Calculated properties

VPO3, sheet, two layers, turned 180°, O over O by PBE+D3(BJ) (remark: doubtful: the cells may be in different spin or electronic states, so their differences needn't come from the stated change) => ionization potential 4.42 eV
ordered AlSe0.5S0.5, two-dimensional crystal, two layers, turned 180°, Se over S by HSE (remark: doubtful) => ionization potential 6.47 eV
InTe, two-dimensional crystal, two layers, turned 180°, Te over Te by optB86b-vdW => ionization potential 5.35 eV
BiSbSe2Te, sheet by PBEsol+D3 => ionization potential 5.61 eV
MoS2, sheet, two layers, turned 180°, S over Mo by LDA => ionization potential 5.62 eV
MoSSe, sheet, two layers, parallel, Se over a hollow by PBE+D3(BJ) (remark: doubtful) => ionization potential 5.75 eV
PtS2, two-dimensional crystal, two layers, turned 180°, S over S by PBE+D3(BJ) => ionization potential 6.03 eV
CoCl2, two-dimensional crystal, two layers, parallel, Cl over Cl by rev-vdW-DF2 => ionization potential 6.38 eV
MgCl2, two-dimensional crystal, two layers, parallel, Cl over Cl by r2SCAN+D4 => ionization potential 8.63 eV
WSSe, sheet, two layers, turned 180°, Se over W by r²SCAN (remark: doubtful) => ionization potential 5.83 eV
SnSSe, two-dimensional crystal, two layers, parallel, Se over S by LDA (remark: doubtful) => ionization potential 6.43 eV
ordered In0.5Ga0.5Se0.5Te0.5, two-dimensional crystal, two layers, turned 180°, Te over In by HSEsol (remark: doubtful) => ionization potential 6.09 eV